First-principles data

Calculations on rock-salt BaS (Fm-3m) with rSCAN yield a bulk modulus of 44 GPa. In experiments on it, the bulk modulus is 55.1 GPa (powder, isothermal, pressure derivative assumed 5.5, static compression).